First-principles data

When SrGaSn [P6₃/mmc] is calculated with PBEsol, the heat of formation is -0.58 eV atom⁻¹.
When Pd₂Au [I4/mmm] is calculated with r2SCAN, the heat of formation is -0.05 eV atom⁻¹.
When BaTa2O6 [Pmma] is calculated with HSE06, the heat of formation is -3.09 eV atom⁻¹.
When MgV₁₁Ga₈C₄ [C2] (ISPIN = 1) is calculated with r2SCAN, the heat of formation is -0.39 eV atom⁻¹.
We ran r2SCAN+U on Mg₂Mo₃O₈ [P6₃mc] and found that its heat of formation is -2.29 eV atom⁻¹.
We ran r2SCAN on Fe4Ni3 [P-1] and found that its heat of formation is -0.06 eV atom⁻¹.
We ran HSE06 on K₂Ti₄O₉ [C2/m] and found that its heat of formation is -2.98 eV atom⁻¹.
When FeBi₂ [I4/mcm] is calculated with r2SCAN, the heat of formation is 0.36 eV atom⁻¹.
We ran HSEsol on InAl₂N₃ [Cmc2₁] and found that its heat of formation is -1.07 eV atom⁻¹.
We ran r2SCAN on La₂₇Pt₁₇Sn [P1] and found that its heat of formation is -1.03 eV atom⁻¹.
When Ti₅MnCo₆ [Cmmm] is calculated with r2SCAN, the heat of formation is -0.40 eV atom⁻¹.
When Li₂SiS₃ [Cmc2₁] is calculated with HSE06, the heat of formation is -1.17 eV atom⁻¹.
We ran r2SCAN on Mo₅AlGe₂ [I4/mcm] and found that its heat of formation is -0.15 eV atom⁻¹.
We ran r2SCAN on Sc₄N [C2/c] and found that its heat of formation is -0.78 eV atom⁻¹.
When Tl₂Cu₂Zr₃S₈ [C2/m] is calculated with r2SCAN, the heat of formation is -1.31 eV atom⁻¹.
We ran r2SCAN+rVV10 on MnIn₃₁Te₁₆S₃₂ [Cm] and found that its heat of formation is -0.61 eV atom⁻¹.
When Zr₅Ge₂Sb₂ [Cmcm] is calculated with r2SCAN, the heat of formation is -0.90 eV atom⁻¹.
When NaSrYWO6 [P21] is calculated with r2SCAN, the heat of formation is -2.96 eV atom⁻¹.
When LiCrTi₂N₄ [Imma] is calculated with PBEsol, the heat of formation is -1.27 eV atom⁻¹.
In experiments on TlNO3 (Pnma), the formation enthalpy is -58.2 kcal/mol (298 K). We ran r2SCAN on TlNO₃-III [Pnma] and found that its heat of formation is -0.59 eV atom⁻¹.
We ran r2SCANh on Bi₃ScO₆ [R3̄] and found that its heat of formation is -1.84 eV atom⁻¹.
We ran r2SCAN+rVV10 on Ba₃PtO₄ [I4/mmm] and found that its heat of formation is -2.35 eV atom⁻¹.
When La₂SnTe [C2/c] is calculated with r2SCAN+rVV10, the heat of formation is -1.43 eV atom⁻¹.
We ran r2SCAN on Tb₃Au₂In₃ [P6̄2m] and found that its heat of formation is -0.81 eV atom⁻¹.